First-principles data

crystal, space group, system, measured, method, result
cubic MgMoRuIr, "F-43m, #216", lattice fixed to that of MgTaRuIr, -, r²SCAN, lowest optical phonon frequency at Γ (imaginary shown as negative) 125.7 cm⁻¹
monoclinic SrCuIn, "C2/m, #12", -, -, PBEsol, lowest optical phonon frequency at Γ (imaginary shown as negative) 70.34 cm⁻¹; λ 0.447; electron mean free path at 300 K 5.765 nm
trigonal InSnSb, "P3m1, #156", uniaxial strain ε = +1.5% along [0001], -, HSE06, lowest optical phonon frequency at Γ (imaginary shown as negative) 69.71 cm⁻¹
monoclinic NbOIBr2, "C2, #5", -, -, SevenNet-l3i5+D3(BJ) (machine-learned potential), lowest optical phonon frequency at Γ (imaginary shown as negative) 29.12 cm⁻¹
CsCl-type NiMn, -, uniaxial strain ε = +1.5% along [111], -, r²SCAN, lowest optical phonon frequency at Γ (imaginary shown as negative) 246.9 cm⁻¹
tetragonal Rb2CrBr4, "I4/mmm, #139", -, -, MACE-MPA-0 (machine-learned potential), lowest optical phonon frequency at Γ (imaginary shown as negative) 39.90 cm⁻¹
tetragonal TaAu, "P4/nmm, #129", -, -, PET-OMAD-S (machine-learned potential), lowest optical phonon frequency at Γ (imaginary shown as negative) 55.10 cm⁻¹
chalcopyrite cadmium silicon diphosphide, -, -, -, HSE06, lowest optical phonon frequency at Γ (imaginary shown as negative) 70.66 cm⁻¹
cubic Zn4TeSe3, "Pm-3m, #221", -, -, PBEsol, lowest optical phonon frequency at Γ (imaginary shown as negative) 55.35 cm⁻¹
cubic Laves phase NbCr2, -, "+1.5% (001) biaxial strain, out-of-plane dimension fixed", -, HISS, lowest optical phonon frequency at Γ (imaginary shown as negative) 187.0 cm⁻¹
orthorhombic Ir2RhCu, "Pmm2, #25", -, -, PET-OMat-S (machine-learned potential), lowest optical phonon frequency at Γ (imaginary shown as negative) 115.6 cm⁻¹
tetragonal Pb2Fe2OS2F2, "I4/mmm, #139", at p = 4 GPa, -, r²SCAN, lowest optical phonon frequency at Γ (imaginary shown as negative) 51.10 cm⁻¹
SrFe2SiP, I4mm, -, -, HSE06, lowest optical phonon frequency at Γ (imaginary shown as negative) 141.7 cm⁻¹
BaCaCu2Zn2, P-3m1, on the lattice of BaCaAg2Zn2, -, r²SCAN, lowest optical phonon frequency at Γ (imaginary shown as negative) 42.42 cm⁻¹
tetragonal Cu2AuIn, "P4/mmm, #123", -, -, PBEsol, lowest optical phonon frequency at Γ (imaginary shown as negative) 60.02 cm⁻¹
tetragonal cadmium(II) selenide (CdSe), "P42/mnm, #136", sheared by +2.4% between the [110] and [001] axes, -, r²SCAN, lowest optical phonon frequency at Γ (imaginary shown as negative) 11.40 cm⁻¹
monoclinic KInAg2F4, "Pm, #6", -, -, PBEsol, lowest optical phonon frequency at Γ (imaginary shown as negative) 27.83 cm⁻¹
tetragonal BaPtAl3, "I4mm, #107", lattice fixed to that of BaPtSi3, -, MACE-MPA-0 (machine-learned potential), lowest optical phonon frequency at Γ (imaginary shown as negative) 78.45 cm⁻¹
tetragonal Al3PAs2, "I-4m2, #119", at p = 1 GPa, -, r²SCAN, "lowest optical phonon frequency at Γ (imaginary shown as negative) 99.17 cm⁻¹; orientation-averaged phonon thermal conductivity at 300 K 59.84 W/mK; lattice contribution to the thermal conductivity normal to the c axis at 300 K 65.71 W/mK; κ_l,avg (300 K, no isotope scattering) 59.84 W/mK"
triclinic GaBrI2, "P-1, #2", -, -, rVV10, lowest optical phonon frequency at Γ (imaginary shown as negative) 24.84 cm⁻¹
hexagonal Ba2CuZnGe2, "P-6m2, #187", -, -, PBEsol, lowest optical phonon frequency at Γ (imaginary shown as negative) 61.97 cm⁻¹; basal-plane ρ_e-ph at 300 K 29.37 micro-ohm cm; λ 0.313
orthorhombic Al2SiO5, "Cmcm, #63", lattice fixed to that of Al2TiO5, "unstrained Al2SiO5 (phase not stated): refractive index 1.66 (at 589 nm, orthorhombic)", r2SCAN+D3(BJ), lowest optical phonon frequency at Γ (imaginary shown as negative) 117.3 cm⁻¹; average electronic part of the relative permittivity 3.036; mean long-wavelength refractive index 1.742
monoclinic BaSiP2O8, "C2/m, #12", at p = 6 GPa, -, r2SCAN+D4, lowest optical phonon frequency at Γ (imaginary shown as negative) 97.04 cm⁻¹; average electronic part of the relative permittivity 2.824; mean long-wavelength refractive index 1.680
triclinic BaAgO4, "P-1, #2", -, -, HSE06, lowest optical phonon frequency at Γ (imaginary shown as negative) 59.24 cm⁻¹